At the r2SCAN+D3(BJ) level, a neutral Te-on-Se antisite in K3NbSe2Te2 (space group Fmm2) (32-atom cell) shows a calculated widest gap near the Fermi level of 1.451 eV and a calculated gap between filled and empty levels of 1.451 eV.
At the AK13 level, a Co substitutional on Ni in Rb2NiAs2 (space group C2/c, no. 15) (substituted fraction x = 1/6) shows a calculated widest gap near the Fermi level of 0.753 eV and a calculated gap between filled and empty levels of 0.753 eV.
At the DFT-HSE06 level, a neutral N-site vacancy (next to 3 Ga, 1 In and 2 Sc) in ScInGaN3 (space group C2/m, no. 12) (24 atoms/cell) shows a calculated widest gap near the Fermi level of 0.566 eV and a calculated gap between filled and empty levels of 0.000 eV.
Experiment gives undoped SrTiP2O8 (phase not stated) an optical gap of 3.6 eV (UV absorption edge, UV-Vis absorption). According to revPBE0, a Si substitutional on P in SrTiP2O8 (space group C2/c, no. 15) (substituted fraction x = 1/8) (remark: doubtful: the cell isn't fully relaxed) has a calculated widest gap near the Fermi level of 2.936 eV, a calculated gap between filled and empty levels of 2.936 eV, a net spin moment of the cell of 1 μB and a largest spin moment on one atom of 0.727 μB.
According to HSE06+D3(BJ), HfSnSSe3 (space group P3m1, no. 156) has a calculated widest gap near the Fermi level of 0.955 eV and a calculated gap between filled and empty levels of 0.955 eV.
In experiments on Zn2SiO4 (willemite, R-3), the band gap is 5.4 eV. At the DD-r2SCANH level, zinc orthosilicate (space group I-42d, no. 122) shows a calculated widest gap near the Fermi level of 6.378 eV and a calculated gap between filled and empty levels of 6.378 eV.
According to DFT-r2SCAN, a neutral Mg self-interstitial in Mg2Cd4S5Se (space group Cm, no. 8) (36 atoms/cell) (remark: doubtful) has a calculated widest gap near the Fermi level of 1.518 eV.
According to revM11, a Cs substitutional on Rb in RbBrF2 (space group R-3m, no. 166) (dopant: Cs, 12.5%) has a calculated widest gap near the Fermi level of 9.937 eV and a calculated gap between filled and empty levels of 9.937 eV.
At the HSE06+D3(BJ) level, Nb substituting for Si in CdI2-type SiS2 (space group P-3m1) (11.1% Nb) (remark: doubtful: the cells may differ in a second way, such as a distortion that only some of them made, so their differences needn't come from the stated change) shows a calculated widest gap near the Fermi level of 0.873 eV and a calculated gap between filled and empty levels of 0.149 eV.
At the HSE03 level, a Cl substitutional on I (site 1 of 4) in NaCa2TlI6 (space group Amm2, no. 38) (substituted fraction x = 1/18) shows a calculated widest gap near the Fermi level of 4.163 eV and a calculated gap between filled and empty levels of 4.163 eV.
According to DFT-HSE06, a Zn substitutional on Si (site 2 of 2) in two-layer pseudowollastonite (monocalcium silicate) (substituted fraction x = 1/6) has a calculated widest gap near the Fermi level of 3.345 eV, a calculated gap between filled and empty levels of 2.566 eV, a net spin moment of the cell of 2 μB and a largest spin moment on one atom of 0.820 μB.
According to TASK, a Nb substitutional on In in delafossite copper indium oxide (dopant: Nb, 25%) (remark: doubtful: the moment doesn't fit the electron count, so bands are partly filled on this k-mesh) has a calculated widest gap near the Fermi level of 1.027 eV and a calculated gap between filled and empty levels of 0.000 eV.